Simulation summary

formula  symmetry  theory  density of states within about 0.2 eV of the Fermi energy [states/eV per atom]  average vF [10⁵ m/s]
HfSi2  Immm  DFT (PBE)  0.561  5.836